crystal  case  theory  theoretical energy band gap [eV]
TaNb8  (100) film, about 10 Å thick, with V for the outermost Nb  HSE06  0.0